Computed values

At the RPBE level, a CsCl-type RuAl bicrystal misoriented by 35.4° with Ru-for-Al substitution at its asymmetric Σ27 (1 -4 1)/(-11 -4 5) boundary (7.06 antisites per square nanometer, most stable of the structures examined) (remark: not checked against measurements) shows a mean E<sub>seg</sub> per antisite atom (vs. substitutional site in bulk RuAl, negative = bound) of -0.67 eV.